Compound & Case & Functional & Remark & Result \\
\hline
cyclo[CH$_{2}$CH$_{2}$CH$_{2}$CH$_{2}$CH$_{2}$CH$_{2}$] on the Si/Ti-terminated C54 TiSi$_{2}$(131) surface (a < b < c setting) & - & rev-vdW-DF2 & this method missed its lab check on binding energies & harmonic ΔG$_{ads}$ at 200 °C, 10 Pa 0.35 eV; harmonic ΔG$_{ads}$ at 300 °C, 10 Pa 0.59 eV; harmonic ΔG$_{ads}$ at 400 °C, 10 Pa 0.82 eV \\
amorphous In-Ga oxide (In:Ga = 1:5) & O atom (of a hydroxyl; neighbours Ga at 1.88 Å (which has 4 O), In at 2.14 Å (6 O); H at 0.973 Å; 0.97 Å from the defect) at interstitial H (charge +1; as a hydroxyl; nearest metals Ga at 2.4 Å, Ga at 2.6 Å, In at 2.7 Å, Ga at 2.9 Å and Ga at 3.6 Å), 1 eV broadening, energy scale calibrated to ZnO's measured peak & r2SCAN with a full core hole & such values missed their lab check; a learned potential made the glass & O K-edge onset energy (σ = 0.25 Mb) 534.27 eV; O K-edge XAS centroid (528–548 eV) 539.52 eV; X-ray absorption peak energy E$_{p}$ (O K edge, 1st of 2 peaks) 536.4 eV; energy of the 2nd of 2 peaks in the O K-edge XANES 539.5 eV \\